1. calcium ruthenium oxide (Ca<sub>2</sub>RuO<sub>4</sub>) in Pbca: r2SCAN meta-GGA ΔE<sub>f</sub> -2.38 eV per atom
2. calcium molybdenum oxide (Ca<sub>3</sub>MoO<sub>6</sub>) in R-3c: r2SCAN meta-GGA bulk modulus B<sub>0</sub> 100 GPa
3. lanthanum nickel silicide (La<sub>5</sub>Ni<sub>2</sub>Si<sub>3</sub>) in P6<sub>3</sub>/m: r2SCAN meta-GGA (remark: the magnetic order is undecided) net spin moment 0.14 μB per atom
4. magnesium zinc beryllium telluride (MgZn<sub>2</sub>BeTe<sub>4</sub>) in I-4: r²SCAN+rVV10 mean atomic volume 27.8 Å³ per atom
5. Zr<sub>2</sub>PbC MAX phase: r2SCAN meta-GGA ΔE<sub>f</sub> -0.79 eV per atom
6. Be<sub>4</sub>TeSe<sub>3</sub> in R3m, H<sub>i</sub> defect: the study of a defect (r²SCAN+rVV10, against HSE06's band edges) E<sub>form</sub> (mid-gap Fermi level, growth conditions favoring the defect) 1.70 eV
7. Ba<sub>4</sub>Sr<sub>4</sub>CaCd<sub>3</sub>Mo<sub>4</sub>O<sub>24</sub> in P-1: r2SCAN meta-GGA mean atomic volume 14.1 Å³ per atom
8. Na<sub>2</sub>Ba<sub>2</sub>HgPo<sub>2</sub>Te in R-3m: r²SCAN+rVV10 ΔE<sub>f</sub> -1.31 eV per atom
9. Ta6Ru6SiTe23 in Cm: r2SCAN meta-GGA net spin moment 0.00 μB per atom
10. lithium palladium sulfide (Li<sub>2</sub>PdS) in F-43m: HSE06 hybrid DFT calculated band gap 0.17 eV
11. Na<sub>12</sub>Fe<sub>12</sub>Te<sub>7</sub>SeO<sub>48</sub> in R-3, neutral Va<sub>O</sub> defect, O-rich: r²SCAN+rVV10 formation energy 2.73 eV
12. Cs<sub>8</sub>Sn<sub>7</sub>MoI<sub>8</sub>O<sub>48</sub> in C2: r2SCAN meta-GGA G 21 GPa, E 55 GPa
13. nickel niobium oxide (Ni<sub>3</sub>Nb<sub>7</sub>O<sub>20</sub>) in P-1: r2SCAN meta-GGA calculated smallest valence-to-conduction band separation at the same k-point 0.63 eV
14. zirconium antimonide (Zr<sub>4</sub>Sb<sub>3</sub>) in I-43d: r²SCAN+rVV10 bulk modulus B<sub>0</sub> 115 GPa
15. La2GeSi3 in Imm2: r2SCAN meta-GGA G 33 GPa, E 86 GPa
16. Sr<sub>4</sub>AcAsSe<sub>4</sub>(110) slab in I4/m: r²SCAN+rVV10 E<sub>surf</sub> 0.68 J/m²
17. magnesium beryllium telluride (MgBeTe<sub>2</sub>) in P4<sub>1</sub>2<sub>1</sub>2: HSE06 hybrid DFT calculated smallest valence-to-conduction band separation at the same k-point 3.04 eV, bandgap calculated with spin–orbit coupling (SOC) 2.75 eV
18. manganese cobalt arsenide (Mn<sub>2</sub>CoAs<sub>3</sub>) in R-3m: r2SCAN meta-GGA mean atomic volume 16.3 Å³ per atom
19. Y17Zr2N21 in I4/mmm: r2SCAN meta-GGA ΔE<sub>f</sub> -1.73 eV per atom
20. LuV17B36 in P6/mmm, (10-13) surface: r2SCAN meta-GGA E<sub>surf</sub> 2.73 J/m²
21. iron nickel silicide (FeNiSi<sub>4</sub>) in P4/mmm: r2SCAN meta-GGA G 73 GPa, E 194 GPa
22. Co2TaSbO6 in P-3: r²SCAN+U+rVV10 net spin moment 0.00 μB per atom
23. Na<sub>2</sub>Y<sub>14</sub>IrO<sub>14</sub>I<sub>14</sub>Br<sub>5</sub> in P-1, Ca<sub>Y</sub> defect: the study of a defect (r²SCAN, against HSE06's band edges, with one trapped carrier's self-interaction removed) E<sub>form</sub> (mid-gap Fermi level, growth conditions favoring the defect) -0.37 eV
24. VSbO5 in Cc, (31-1) surface: r²SCAN+U (remark: with the H2O split) energy change upon H<sub>2</sub>O adsorption on a metal or metalloid ion -2.82 eV